B3-type ZnO:Hf with cation-site occupancies of 2.08% Hf and 2.08% compensating vacancies, cell and ions relaxed to zero stress, single Zn$_{46}$HfO$_{48}$ SQS cell | r2SCAN+rVV10 (remark: not checked against measurements) | relative energy with respect to the wurtzite phase 26.0 meV per formula unit
isolated Co adatom on Au(111) under 1.5% biaxial tensile strain | r2SCAN+rVV10 | nearest-neighbour distance to Au at the preferred adsorption site 2.49 Å | adatom z coordinate at its ground-state site, with the clean surface's topmost atom at z = 0 1.68 Å | net Bader charge at the lowest-energy adsorption site 0.50 e | adatom local spin magnetic moment, magnitude, by Hirshfeld analysis at the energetically most favourable site 2.17 μ_B | energy of the hcp hollow relative to the fcc hollow 0.031 eV
Si$_{40}$C$_{44}$H$_{60}$ model of a-SiC:H at 42 at% H, reaction Si-C + HBr → Si-Br + H-C of one molecule with one Si-C bond, single 1.9 Å bond chosen for low E$_{TS}$, 4 C around the attacked Si and 4 Si around the leaving C, whose other bonds make 84°, 104° and 136° with this one | PBE0-D3(BJ) on r2SCAN+rVV10 geometries (remark: the same calculation in r2SCAN+rVV10 missed its lab check on reaction energies; the glass is a bond-switching model) | net reaction energy E$_{rxn}$ (reference: molecule in vacuum and empty glass matrix, negative values favorable) 0.08 eV
amorphous Ga-Zn oxide (Ga:Zn = 1:5), O atom (bonded to 2 Ga and 1 Zn at 1.82 to 2.00 Å), defect-free, quenched sample 7 | r²SCAN (remark: such values missed their lab check; a learned potential made the glass) | ¹⁷O quadrupolar coupling constant C_Q 4.75 MHz | quadrupolar asymmetry 0.65
adsorbate-free Cu(111), C atom (bonded to 3 H and Si) of intact adsorbed SiMe(NMe2)3, adsorbate coverage of 1.14 per nm² | r2SCAN ΔSCF on r2SCAN+rVV10 geometries (remark: not checked against measurements; the hole is probably overscreened in this small cell) | core-level C 1s binding-energy shift (relative to C bonded to 3 H and Si in gaseous SiMe(NMe2)3, after adding the adsorbate-free surface's work function) 0.07 eV | final-state (screening) part of the C 1s shift (relative to C bonded to 3 H and Si in gaseous SiMe(NMe2)3, after adding the adsorbate-free surface's work function) -1.94 eV
CoAl (Pm$\bar{3}$m), antisite mixing between the sublattices, degree of long-range order 0.75 on a scale from 0 (random) to 1 (ordered), ferromagnetic initial guess | GGA-PBEsol (remark: from only two cells) | rms displacement u$_{rms}$ of atoms from their lattice sites 0.10 Å | ε$_{max}$, largest principal strain against the volume-matched perfect crystal, in any cell, ±2 pp 0.4 %
bare Si(100), with buckled dimers (p(2×2)), Zr atom (bonded to 4 N, and to 2 Si of the surface) of intact adsorbed Zr(NEtMe)4, coverage 0.42 per nm² | r2SCAN ΔSCF on r2SCAN+rVV10 geometries (remark: not checked against measurements; partly dissociated, with a bond stretched by over 18%; less sure, as electrons probably drifted into a level that the hole pulls down; less sure for a transition metal in a compound) | core-level Zr 3d5/2 binding-energy shift (relative to Zr bonded to 4 N in gaseous Zr(NEtMe)4) 0.75 eV | final-state (screening) part of the Zr 3d5/2 shift (relative to Zr bonded to 4 N in gaseous Zr(NEtMe)4) -2.02 eV
hexagonal La$_2$O$_3$ (P$\bar{3}$m1), Fe$_\text{La}$ defect, M$_{tot}$ = 6 μ_B at q = +3, M$_{tot}$ = 7 μ_B at q = +2, metastable state at q = +3 | DD-r2SCAN (remark: the same atoms are lower as another defect; may be a broken-symmetry spin state; the host also self-traps holes; such barriers missed their lab check, and real ones can be far lower) | classical thermal barrier for hole capture from the 1D configuration-coordinate model, starting charge state +2 0.00 eV | non-radiative hole-capture barrier by Marcus theory, starting from charge state +2 0.00 eV
non-crystalline In–Ga–Zn oxide with [In]:[Ga]:[Zn] = 5:1:6, Zn atom (bonded to 4 O; 2.62 Å from the defect) at an O vacancy with one H 3.3 Å away (charge -1; as H on metal; the missing O was bonded to 2 In and 2 Zn; the metals nearest to the vacant site are In at 1.6 Å, Zn at 1.8 Å, Zn at 2.0 Å, Zn at 2.3 Å and Zn at 3.6 Å) | LAK on r2SCAN geometries (remark: such values missed their lab check; a learned potential made the glass; it may ionize in a larger cell; metals trap two of the electrons, and in HSE06 such forms are almost never as stable as charge +1) | ⁶⁷Zn C_Q 23.5 MHz
As vacancy near the pseudomorphic In$_{0.5}$Al$_{0.5}$As/In$_{0.5}$Ga$_{0.5}$As(001) interface, 2.2 Å into the In0.5Al0.5As from interface 1, at a site bonded to 2 Al + 2 In, Fermi level at the VBM of In0.5Ga0.5As, against grey As | HSE (remark: one site in one model; not checked against measurements) | formation energy of the defect with charge q = +3 3.21 eV | formation energy of the defect with charge q = +2 3.18 eV | formation energy of the defect with charge q = +1 2.58 eV | formation energy of the defect with charge q = 0 3.41 eV | formation energy of the defect with charge q = -1 4.07 eV
cubic In$_2$O$_3$, Ir$_\text{In}$ defect, S$_6$-symmetry In site, charge +1, N↑ − N↓ = 1 | HSE | minimum principal value of the onsite force-constant tensor Φ$_{ii}$ of the iridium atom 29.9 eV/Å² | intermediate principal value of the onsite force-constant tensor Φ$_{ii}$ of the iridium atom 40.3 eV/Å² | on-site IFC of Ir (stiffest axis) 42.7 eV/Å²
one Pb atom on a free-standing octahedral (1T) PtSe$_2$ monolayer missing one Se atom from the upper face and a nearest Se atom from the lower face, adsorbed state, 46-atom supercell of the sheet | r2SCAN+rVV10 | highest occupied level relative to vacuum on the atom side -5.27 eV | energy of the lowest unoccupied state referenced to the atom-side vacuum level -4.78 eV